We ran r²SCAN on a neutral K interstitial in KAlS2 [C2] (32-atom cell, from the pure elements) and found that its formation energy is 0.46 eV.

We ran r²SCAN on the Bi$_\text{Zn}$ defect in wurtzite-stannite copper zinc silicon sulfide (1 in 4) and found that its net spin magnetisation per cell is 1 Bohr magnetons and its maximum spin magnetic moment on a single atom is 0.295 Bohr magnetons.

When the (100) facet of gallium tantalate (GaTaO$_{4}$) [No. 12] (18.0 Å film) is calculated with MACE-MPA-0 (machine-learned potential), the γ$_{surf}$ is 1.52 J/m2.

We ran GGA-PBEsol on LaInOSe$_{2}$(100) [No. 129] (8.2 Å film) and found that its electron affinity (EA) is 3.33 eV.

We ran HSE on a nanosheet of Cr$_{2}$PdTe$_{6}$ [No. 162] (1 layer) and found that its work function Φ is 5.43 eV.

We ran GGA-PBEsol on the neutral V$_\text{Hf}$ defect (next to 2 Hf and 7 Ir) in Hf$_{4}$Ir$_{3}$Cu [No. 25] (32-atom cell) and found that its D(E) averaged from about 0.4 eV below to about 0.4 eV above E$_{F}$ is 0.614 states/eV per atom.

When Sc2Bi3SbTe9 [Cm] is calculated with r2SCAN+D3(BJ), the formation energy per atom is -0.63 eV per atom.

We ran OFR2 on a neutral S vacancy (site 2 of 2) in La4PtSeS2 [P2/m] (32-atom cell) and found that its D(E) averaged from about 0.4 eV below to about 0.4 eV above E$_{F}$ is 0.788 states/eV per atom.